Simulation summary

Compound & Symmetry & Case & Theory & Remark & Result \\
\hline
GaAl$_2$P$_3$ & C222 & - & GFN1-xTB (tight binding) & - & volume 21.8 Å³ per atom \\
CaZnAsH & R-3m & - & r²SCAN & - & computed smallest direct gap 2.218 eV \\
TaSi$_3$C$_4$ & P3m1 & - & GGA-PBEsol & without LO-TO splitting & highest zone-center phonon frequency 836 cm⁻¹ \\
La$_2$AlSbTe$_6$ & Cm & - & rVV10 & - & hole mass (harmonic mean over directions) 0.493 m_e \\
CsInH$_4$ & F-43m & - & GGA-PBEsol & - & lowest optical phonon at the zone centre (negative if imaginary) 63.35 cm⁻¹; mean electronic relative permittivity 2.961; long-wavelength refractive index (mean over directions) 1.721; birefringence (extraordinary less ordinary index) 0.000 \\
Sr$_2$CaSSe$_2$ & C2/c & - & r²SCAN & - & mean distance from Sr to its 6 nearest neighbours 3.069 Å; mean distance from Ca to its 6 nearest neighbours 2.998 Å \\
CdSnSeTe & R-3m & - & rVV10+U & - & density of states within about 0.2 eV of the Fermi level 0.128 states/eV per atom \\
RhCu$_2$Al & F-43m & - & LDA (VWN) & - & density of states within about 0.2 eV of the Fermi level 0.431 states/eV per atom; mean Fermi velocity 6.501 10⁵ m/s \\
Y$_3$PdLi$_2$ & P4/mmm & - & HSE06 & - & volume 24.4 Å³ per atom \\
AgCd2InO4 & I-42m & - & r²SCAN & without LO-TO splitting & highest zone-center phonon frequency 570 cm⁻¹ \\
Ti$_2$WMoS$_2$Se$_6$ & Pmm2 & - & rVV10 & without LO-TO splitting & highest zone-center phonon frequency 362 cm⁻¹ \\
FeCu$_2$Zn$_4$ & I4/mmm & - & r²SCAN & - & net magnetic moment 0.36 μB per atom \\
VMn$_3$ & Pm-3m & - & WC & - & formation energy 0.06 eV per atom \\
WTiGeSi$_3$ & P4/mmm & - & vdW-DF-cx & - & volume 14.1 Å³ per atom \\
Cu$_2$CdSiS$_2$Se$_2$ & Fmm2 & 2 GPa & GW (G0W0@r²SCAN) & - & computed smallest direct gap 1.553 eV \\
Cd$_2$SbAsS$_4$Br$_2$ & Cm & - & MACE-MPA-0 (machine-learned potential) & - & volume 26.1 Å³ per atom \\